Calculated properties

Ca2Cu3AlGe4 in P-4m2 by r2SCAN meta-GGA -> ΔHf -0.4 eV per atom
RbLaNb2O7 in No. 74 by r²SCAN+rVV10 -> ΔHf -3.1 eV per atom